Crystal & System & Theory & Remark & Result \\
\hline
amorphous InGaZnO4 & In atom (neighbours O at 2.10, 2.11, 2.24 and 2.42 Å; nearest metal Zn at 2.99 Å; 2.18 Å from the defect) with the most spin in its sphere at an O vacancy (charge +1; the missing O was bonded to 2 In, 1 Ga and 1 Zn; nearest metals Zn at 2.2 Å, In at 2.2 Å, In at 2.4 Å, Ga at 2.8 Å and Zn at 3.2 Å) & r²SCAN & a learned potential made the glass; it may ionize in a larger cell; this form is never the stable one in HSE06 & site-projected s spin magnetisation (PAW sphere) 0.103 electrons; spin-up minus spin-down p occupancy of the atom's PAW sphere 0.053 electrons; spin-up minus spin-down d occupation in the atom's PAW sphere 0.007 electrons \\
low-cristobalite SiO2(101) carrying 4.9 single silanol (≡Si–OH) sites per nm² & etch step (*O)3SnF + H2O(g) → (*O)2SnF(OH)···*OH (H2O adding across the Sn-O back bond; Sn in place of the reacting Si atom), 1.63 nm² surface cell & r²SCAN+rVV10 & - & product Sn-O bond length (new bond) 1.96 Å; product O-H bond length (new bond) 0.98 Å \\
gas-phase reaction W(OEt)6 + H2O → W(OH)(OEt)5 + EtOH & - & PBE0-D3(BJ) & not checked against measurements & ΔH_298K for the reaction 14.5 kJ/mol; reaction entropy at 298 K and 1 bar 36 J/(mol K) \\
amorphous In-Ga-Zn-O (In:Ga:Zn = 3:1:2) & Zn atom (bonded to 5 O; 3.48 Å from the defect) at an O vacancy (charge 0; the missing O was bonded to 2 In and 1 Ga; nearest metals In at 1.7 Å, In at 2.3 Å, Ga at 2.4 Å, Ga at 3.1 Å and Zn at 3.5 Å) & HSE06 on r²SCAN geometries & such values missed their lab check; a learned potential made the glass; it may ionize in a larger cell & ⁶⁷Zn quadrupolar coupling constant C_Q 22.9 MHz \\
Mo(110) (clean surface) & reaction [C4H9S]* + AlEt3 → Et* + [C4H9S]AlEt2 (AlEt3 = triethylaluminium) at a full inhibitor layer of butanethiol (bound by BuSH → C4H9S* + ½ H2; 5.9 per nm²), at a gas pressure of 10 Pa, in a 1.54 nm² simulation cell & transition-state theory on r²SCAN+rVV10 & not checked against measurements; from a constrained structure, not a true saddle; the final products' energy is unknown; with estimated vibrations & log10 of net reaction events per site per second at 150 °C, disregarding competing reactions -40.6; log10 of net reaction events per site per second at 250 °C, disregarding competing reactions -33.4; log10 of net reaction events per site per second at 350 °C, disregarding competing reactions -28.5 \\
CH2CCC* dissociation to CH2C* + C2* on Si-precovered NiSi(111) (Ni/Si termination, 13.0 Si adatoms nm⁻²) & surface cell area 1.16 nm² & rev-vdW-DF2 & not checked against measurements; the surface itself rearranges & reaction energy for separately adsorbed reactants and products 0.32 eV \\
borosilicate glass with a 4:15 molar ratio of boron to silicon (model composition Si30B8O72) & reaction B-O + H2O → B-OH + H-O of one molecule with one B-O bond, min. found across such bonds & r²SCAN+rVV10 & this method missed its lab check on reaction energies; the glass is a bond-switching model & overall reaction energy from the free gas molecule and guest-free glass to the product (negative if downhill) -0.87 eV \\
tin-doped R3m InGaZnO4 with a dopant concentration of 3.1×10²¹ cm⁻³ (25% of the indium sites) & Ga and Zn ordered into separate layers, periodic impurities in the neutral charge state, lattice vectors from r2SCAN before doping, SOC off & LAK on r²SCAN geometries & not checked against measurements & Fermi level referenced to the CBM in the charged, jellium-compensated undoped cell with as many conduction electrons 1.961 eV \\
amorphous In-Ga-Zn-O (In:Ga:Zn = 1:3:2) & O atom (bonded to 2 In and 1 Ga at 1.86 to 2.27 Å), quenched structure 5, no defects & r²SCAN with semicore states & such values missed their lab check; a learned potential made the glass & ¹⁷O C_Q 4.51 MHz \\
adsorbate-free Cu(111) surface & ordered monolayer of the phosphonic acid C12H24F3O3P (R-PO(OH)2 → RPO3H* + ½ H2, R = 12,12,12-trifluorododecyl), coverage 3.64 molecules nm⁻², 1 per surface cell & r²SCAN+rVV10 on rev-vdW-DF2 geometries & not checked against measurements & monolayer formation energy per molecule from the uncoated substrate and the vapor (negative values favorable) -2.64 eV; bare-surface work function Φ0 4.95 eV \\
Zr single atom on pristine 1T-phase SnS2 monolayer, free-standing & transition-state structure for through-plane migration across the sheet & r²SCAN+rVV10 & - & deformation energy, E_def, of the 2D sheet 6.73 eV \\
reaction NH2OH + Mo(O)2(OH)(OMo(O)2(OH)) → Mo(O)2(OH)(ONH2) + Mo(O)2(OH)2 in aqueous solution & purely implicit solvation in pure water, undissociated molecules at 1 M & LC-ωPBE-D3(BJ)/SMD//B3LYP-D4 & checked against only a few measurements & free-energy change ΔG from reactants to products at 25 °C -22.0 kJ/mol \\